Compound & Symmetry & System & Functional & Density of states within about 0.2 eV of the Fermi level [states/eV per atom] \\
\hline
SnCdS2 & P4/mmm & at the lattice parameters of CdPbS2 & HSEsol & 0.132 \\
NiNb2Si2 & Immm & - & HSE06 & 0.190 \\